Calculated properties

| formula | space group | case | functional | remark | result |
|---|---|---|---|---|---|
| AlTaO4 | Cmc21, orthorhombic | under biaxial strain of +1.5% in the (001) plane | DFT-PBE | doubtful | hole mass (harmonic mean over directions) 1.145 m_e |
| Sc2YAlN4 | C2/m, monoclinic | - | DFT-PBE | - | hole mass (harmonic mean over directions) 0.400 m_e |
| AlGaN2 | P3m1, trigonal | -1.5% [1-100] uniaxial strain | DFT-PBE | - | hole mass (harmonic mean over directions) 0.582 m_e; energy relative to the unstrained cell 2.318 meV/atom; uniaxial stress, positive in tension -4.450 GPa |
| CsTlPb2F6 | R3, rhombohedral | - | mBJ | - | hole mass (harmonic mean over directions) 0.723 m_e |